Calculated properties

At the r2SCAN level, the Sc-Zr-Ir compound ScZr₅Ir₆ (space group C2/m) shows an interband imaginary permittivity ε″ at 3 eV of 14 and an interband imaginary permittivity ε″ at 5 eV of 13.
At the r2SCAN level, the Ca-Pd-Al compound CaPdAl (space group P6̄2m) shows an interband imaginary permittivity ε″ at 3 eV of 7.4 and an interband imaginary permittivity ε″ at 5 eV of 3.7.